Simulation summary

At the r²SCAN level, defect chalcopyrite HgGa2Se4 [I-4] shows an energy of the next band above the CBM at the same k-point, relative to the CBM of 1.51 eV, a minimum VB1–VB2 splitting over states near the VBM of 0.00 eV, a hole effective mass in the lightest direction of 0.65 m₀, a maximum eigenvalue of the hole effective-mass tensor of 0.73 m₀, an absolute VBM offset between spin channels of 0.00 eV and an energy separation between the highest and second-highest valence bands at the VBM k-point of 0.00 eV.
According to r²SCAN, γ-PbGe$_4$O$_9$ has an energy of the next band above the CBM at the same k-point, relative to the CBM of 1.55 eV, a minimum VB1–VB2 splitting over states near the VBM of 0.12 eV, a hole effective mass in the lightest direction of 2.14 m₀, a maximum eigenvalue of the hole effective-mass tensor of 16.24 m₀, an absolute VBM offset between spin channels of 0.00 eV and an energy separation between the highest and second-highest valence bands at the VBM k-point of 0.34 eV.
According to r²SCAN+rVV10, Al$_4$ZnAs$_4$Se [R3m] has an energy of the next band above the CBM at the same k-point, relative to the CBM of 0.72 eV, a minimum VB1–VB2 splitting over states near the VBM of 0.00 eV, a hole effective mass in the lightest direction of 0.59 m₀, a maximum eigenvalue of the hole effective-mass tensor of 13.56 m₀, an absolute VBM offset between spin channels of 0.00 eV and an energy separation between the highest and second-highest valence bands at the VBM k-point of 0.00 eV.
According to r²SCAN+rVV10, calcium aluminum oxide (Ca$_3$Al$_2$O$_6$) [R$\bar{3}$m] has an energy of the next band above the CBM at the same k-point, relative to the CBM of 1.23 eV, a minimum VB1–VB2 splitting over states near the VBM of 0.17 eV, a hole effective mass in the lightest direction of 1.47 m₀, a maximum eigenvalue of the hole effective-mass tensor of 23.4 m₀, an absolute VBM offset between spin channels of 0.00 eV and an energy separation between the highest and second-highest valence bands at the VBM k-point of 0.28 eV.
According to r²SCAN, barium cadmium oxide (Ba$_2$CdO$_3$) [Immm] has an energy of the next band above the CBM at the same k-point, relative to the CBM of 3.39 eV, a minimum VB1–VB2 splitting over states near the VBM of 0.90 eV, a hole effective mass in the lightest direction of 0.83 m₀, a maximum eigenvalue of the hole effective-mass tensor of 11.01 m₀, an absolute VBM offset between spin channels of 0.00 eV and an energy separation between the highest and second-highest valence bands at the VBM k-point of 0.98 eV.
According to r²SCAN, indium gallium nitride (InGa$_2$N$_3$) [Cmc2$_1$] has an energy of the next band above the CBM at the same k-point, relative to the CBM of 2.68 eV, a minimum VB1–VB2 splitting over states near the VBM of 0.00 eV, a hole effective mass in the lightest direction of 1.40 m₀, a maximum eigenvalue of the hole effective-mass tensor of 1.81 m₀, an absolute VBM offset between spin channels of 0.00 eV and an energy separation between the highest and second-highest valence bands at the VBM k-point of 0.00 eV.
At the r²SCAN level, cadmium beryllium telluride (Cd$_4$BeTe$_5$) [I$\bar{4}$] shows an energy of the next band above the CBM at the same k-point, relative to the CBM of 2.21 eV, a minimum VB1–VB2 splitting over states near the VBM of 0.00 eV, a hole effective mass in the lightest direction of 0.60 m₀, a maximum eigenvalue of the hole effective-mass tensor of 0.64 m₀, an absolute VBM offset between spin channels of 0.00 eV and an energy separation between the highest and second-highest valence bands at the VBM k-point of 0.00 eV.
At the r²SCAN level, stannite-type ZnCu$_2$GeS$_4$ shows an energy of the next band above the CBM at the same k-point, relative to the CBM of 1.39 eV, a minimum VB1–VB2 splitting over states near the VBM of 0.00 eV, a hole effective mass in the lightest direction of 0.76 m₀, a maximum eigenvalue of the hole effective-mass tensor of 0.84 m₀, an absolute VBM offset between spin channels of 0.00 eV and an energy separation between the highest and second-highest valence bands at the VBM k-point of 0.00 eV.
According to r²SCAN, P2-NaCoO2 [P63/mmc] has an energy of the next band above the CBM at the same k-point, relative to the CBM of 0.37 eV, a minimum VB1–VB2 splitting over states near the VBM of 0.00 eV, a hole effective mass in the lightest direction of 3.39 m₀, a maximum eigenvalue of the hole effective-mass tensor of 5.36 m₀, an absolute VBM offset between spin channels of 0.00 eV and an energy separation between the highest and second-highest valence bands at the VBM k-point of 0.25 eV.
According to r²SCAN+rVV10, RbAlMo2O8 [P-3m1] has an energy of the next band above the CBM at the same k-point, relative to the CBM of 0.00 eV, a minimum VB1–VB2 splitting over states near the VBM of 0.07 eV, a hole effective mass in the lightest direction of 2.07 m₀, a maximum eigenvalue of the hole effective-mass tensor of 37.51 m₀, an absolute VBM offset between spin channels of 0.00 eV and an energy separation between the highest and second-highest valence bands at the VBM k-point of 0.34 eV.
At the r²SCAN+rVV10 level, barium yttrium copper telluride (BaYCuTe$_3$) [Cmcm] shows an energy of the next band above the CBM at the same k-point, relative to the CBM of 0.67 eV, a minimum VB1–VB2 splitting over states near the VBM of 0.01 eV, a hole effective mass in the lightest direction of 0.28 m₀, a maximum eigenvalue of the hole effective-mass tensor of 0.85 m₀, an absolute VBM offset between spin channels of 0.00 eV and an energy separation between the highest and second-highest valence bands at the VBM k-point of 0.07 eV.
At the r²SCAN+rVV10 level, KSnSO$_4$F [P$\bar{1}$] shows an energy of the next band above the CBM at the same k-point, relative to the CBM of 0.36 eV, a minimum VB1–VB2 splitting over states near the VBM of 1.13 eV, a hole effective mass in the lightest direction of 0.78 m₀, a maximum eigenvalue of the hole effective-mass tensor of 3.63 m₀, an absolute VBM offset between spin channels of 0.00 eV and an energy separation between the highest and second-highest valence bands at the VBM k-point of 1.30 eV.
According to r²SCAN+rVV10, zinc tin oxide (Zn$_2$SnO$_4$) [P4$_1$22] has an energy of the next band above the CBM at the same k-point, relative to the CBM of 3.19 eV, a minimum VB1–VB2 splitting over states near the VBM of 0.00 eV, a hole effective mass in the lightest direction of 2.65 m₀, a maximum eigenvalue of the hole effective-mass tensor of 7.74 m₀, an absolute VBM offset between spin channels of 0.00 eV and an energy separation between the highest and second-highest valence bands at the VBM k-point of 0.00 eV.
According to r²SCAN, copper niobium oxide (CuNbO$_3$) [C2/m] has an energy of the next band above the CBM at the same k-point, relative to the CBM of 0.68 eV, a minimum VB1–VB2 splitting over states near the VBM of 0.00 eV, a hole effective mass in the lightest direction of 10.22 m₀, a maximum eigenvalue of the hole effective-mass tensor of 23.19 m₀, an absolute VBM offset between spin channels of 0.00 eV and an energy separation between the highest and second-highest valence bands at the VBM k-point of 0.29 eV.
According to r²SCAN+rVV10, tetragonal perovskite TaNaO$_3$ has an energy of the next band above the CBM at the same k-point, relative to the CBM of 0.00 eV, a minimum VB1–VB2 splitting over states near the VBM of 0.00 eV, a hole effective mass in the lightest direction of 1.10 m₀, a maximum eigenvalue of the hole effective-mass tensor of 2.73 m₀, an absolute VBM offset between spin channels of 0.00 eV and an energy separation between the highest and second-highest valence bands at the VBM k-point of 0.00 eV.
At the r²SCAN+rVV10 level, NaLi2AsO4 [Pmn21, orthorhombic] shows an energy of the next band above the CBM at the same k-point, relative to the CBM of 2.16 eV, a minimum VB1–VB2 splitting over states near the VBM of 0.00 eV, a hole effective mass in the lightest direction of 3.73 m₀, a maximum eigenvalue of the hole effective-mass tensor of 9.45 m₀, an absolute VBM offset between spin channels of 0.00 eV and an energy separation between the highest and second-highest valence bands at the VBM k-point of 0.16 eV.
According to r²SCAN, bismuth tungsten oxide (Bi$_2$WO$_6$) [C2/m] has an energy of the next band above the CBM at the same k-point, relative to the CBM of 0.18 eV, a minimum VB1–VB2 splitting over states near the VBM of 0.03 eV, a hole effective mass in the lightest direction of 1.06 m₀, a maximum eigenvalue of the hole effective-mass tensor of 21.51 m₀, an absolute VBM offset between spin channels of 0.00 eV and an energy separation between the highest and second-highest valence bands at the VBM k-point of 0.17 eV.
At the r²SCAN level, rubidium titanium phosphide (Rb$_2$TiP$_2$) [Ibam] shows an energy of the next band above the CBM at the same k-point, relative to the CBM of 0.07 eV, a minimum VB1–VB2 splitting over states near the VBM of 0.81 eV, a hole effective mass in the lightest direction of 0.18 m₀, a maximum eigenvalue of the hole effective-mass tensor of 5.55 m₀, an absolute VBM offset between spin channels of 0.00 eV and an energy separation between the highest and second-highest valence bands at the VBM k-point of 0.89 eV.
At the r²SCAN+rVV10 level, wolframite-type TaInO$_4$ shows an energy of the next band above the CBM at the same k-point, relative to the CBM of 0.53 eV, a minimum VB1–VB2 splitting over states near the VBM of 0.04 eV, a hole effective mass in the lightest direction of 2.43 m₀, a maximum eigenvalue of the hole effective-mass tensor of 3.27 m₀, an absolute VBM offset between spin channels of 0.00 eV and an energy separation between the highest and second-highest valence bands at the VBM k-point of 0.25 eV.
At the r²SCAN+rVV10 level, scandium molybdenum oxide (Sc$_2$MoO$_6$) [P4$_2$/mnm] shows an energy of the next band above the CBM at the same k-point, relative to the CBM of 0.02 eV, a minimum VB1–VB2 splitting over states near the VBM of 0.26 eV, a hole effective mass in the lightest direction of 1.99 m₀, a maximum eigenvalue of the hole effective-mass tensor of 2.39 m₀, an absolute VBM offset between spin channels of 0.00 eV and an energy separation between the highest and second-highest valence bands at the VBM k-point of 0.58 eV.
At the r²SCAN level, ilmenite BiNaO$_3$ [R$\bar{3}$] shows an energy of the next band above the CBM at the same k-point, relative to the CBM of 2.48 eV, a minimum VB1–VB2 splitting over states near the VBM of 0.00 eV, a hole effective mass in the lightest direction of 10.38 m₀, a maximum eigenvalue of the hole effective-mass tensor of 17.05 m₀, an absolute VBM offset between spin channels of 0.00 eV and an energy separation between the highest and second-highest valence bands at the VBM k-point of 0.12 eV.
According to r²SCAN+rVV10, calcium vanadium oxide (Ca$_2$VO$_3$) [P$\bar{3}$m1] has an energy of the next band above the CBM at the same k-point, relative to the CBM of 0.00 eV, a minimum VB1–VB2 splitting over states near the VBM of 0.00 eV, a hole effective mass in the lightest direction of 8.15 m₀, an absolute VBM offset between spin channels of 0.00 eV and an energy separation between the highest and second-highest valence bands at the VBM k-point of 0.03 eV.
According to r²SCAN+rVV10, TlCdI3 [Pnma] has an energy of the next band above the CBM at the same k-point, relative to the CBM of 0.00 eV, a minimum VB1–VB2 splitting over states near the VBM of 0.00 eV, a hole effective mass in the lightest direction of 0.60 m₀, a maximum eigenvalue of the hole effective-mass tensor of 3.07 m₀, an absolute VBM offset between spin channels of 0.00 eV and an energy separation between the highest and second-highest valence bands at the VBM k-point of 0.11 eV.
According to r²SCAN, radium yttrium oxide (Ra$_2$Y$_2$O$_5$) [Pbam] has an energy of the next band above the CBM at the same k-point, relative to the CBM of 0.89 eV, a minimum VB1–VB2 splitting over states near the VBM of 0.00 eV, a hole effective mass in the lightest direction of 3.24 m₀, a maximum eigenvalue of the hole effective-mass tensor of 19.95 m₀, an absolute VBM offset between spin channels of 0.00 eV and an energy separation between the highest and second-highest valence bands at the VBM k-point of 0.00 eV.